C2H2 adsorbed on the Si-terminated NiSi2(111) surface precovered with 15.6 Si atoms/nm², in-plane cell area 1.15 nm² | rev-vdW-DF2 (remark: the surface itself rearranges; the layer rearranges into a lower form than its reference) | q_ads (Bader) -1.27 e | ΔWF on adsorption -0.39 eV | ω_max of the adsorbate (harmonic) 3037 cm-1